Calculated properties

According to DFT-r2SCAN, intermetallic CaMg₂Ir (space group Pnma) has a width of hyperbolic range of 0.00 eV and a mean interband ε2 from 800 to 2500 nm of 35.
At the r2SCAN+rVV10 level, sodium cerium bismuth selenide (Na₂CeBiSe₄) (space group P2/m) shows a site moments (Ce) of 1.01 μB.
At the DFT-r2SCAN level, Sc2ZrRu3 (space group P4/mmm) shows a mean interband ε2 from 800 to 2500 nm of 12.
According to DFT-r2SCAN, stannite-type Cu₂FeSnSe₄ has a field gradient Vzz (Cu) of -0.74 ×10²¹ V/m², a field gradient's asymmetry (Cu) of 0.11, a quadrupole coupling size (Cu) of 3.92 MHz, a highest NQR line (Cu) of 1.96 MHz, a field gradient Vzz (Fe) of -12.8 ×10²¹ V/m² and a field gradient's asymmetry (Fe) of 0.03.
According to DFT-r2SCAN, calcium cobalt germanide (CaCo₄Ge₆) (space group I4̄2m) has a unscreened plasma energy of free electrons of 2.67 eV, a least unscreened plasma energy over polarisations of 1.64 eV, a lowest plasmon of 18.02 eV, a sunlight absorbed by an opaque piece of 51 %, a daylight through a 10 nm film of 17 % and a width of hyperbolic range of 0.00 eV.
According to DFT-r2SCAN, NaBeBO₃ (space group P1̄) has a distance to the next valence band of 0.12 eV.
At the DFT-r2SCAN level, cerium iron boride (CeFe₄B₄) (space group P4₂/n) shows an energy of formation of -0.3 eV/atom.
According to r2SCAN+U shifted to the HSE06 gap, MgCoBO4 (space group Pnma) has a refractive index at 589 nm (along a) of 1.91, a refractive index at 589 nm (along b) of 2.05 and a refractive index at 589 nm (along c) of 2.07.